Computed values

- Cs2SeBr4Cl2 (I4/mmm): r2SCAN+rVV10 field gradient Vzz (Br) 47.7 ×10²¹ V/m², field gradient's asymmetry (Br) 0.02, quadrupole coupling size (Br) 356 MHz, highest NQR line (Br) 178 MHz, field gradient Vzz (Cl) 21.6 ×10²¹ V/m², field gradient's asymmetry (Cl) 0.00